ωB97X-D3(BJ) gives the gas-phase oxidative addition IrCp(CO) + GeH4 → IrH(GeH3)Cp(CO) a Ge···H distance for the cleaved bond in the product of 2.60 angstrom, a Mayer bond order between the formerly bonded Ge and H atoms in the product of 0.07, a distance between the newly bonded Ir and Ge atoms in the product of 2.42 angstrom, a Mayer bond index for the Ir-Ge bond formed in the product of 0.87, a distance between the newly bonded Ir and H atoms in the product of 1.58 angstrom and a Mayer bond index for the Ir-H bond formed in the product of 0.84.
ωB97X-D3(BJ) predicts that the gas-phase protolysis GeH3I + HI → GeH2I2 + H2 has a reacting Ge-H bond length in reactant 1 of 1.53 angstrom, a Mayer bond order (MBO) of the reactive Ge–H bond in the first reactant of 0.95, a first reactant's Hirshfeld charge on germanium of 0.27 e, a H–I interatomic distance for the bond undergoing reaction in the second reactant of 1.61 angstrom and a Mayer's bond order for the reacting hydrogen-iodine bond in the second-listed reactant of 0.99.
ωB97X-D3(BJ) gives the vapor-phase conversion of GeH(CH2CH3)3 and Zn(C2H5)2 into Ge(CH2CH3)4 and ZnH(C2H5) by exchange of ligands a reacting Ge-H bond length in reactant 1 of 1.55 angstrom, a Mayer bond order (MBO) of the reactive Ge–H bond in the first reactant of 0.95, a first reactant's Hirshfeld charge on germanium of 0.34 e, a Zn–C interatomic distance for the bond undergoing reaction in the second reactant of 1.96 angstrom, a Mayer's bond order for the reacting zinc-carbon bond in the second-listed reactant of 0.97 and a Hirshfeld charge of the zinc atom in the second reactant of 0.48 e.